{"formula": "InLiPCl", "sg": "R3m, no. 160", "case": "8 GPa", "xc": "hybrid DFT (HSE06)", "calculated lowest direct bandgap [eV]": 2.030}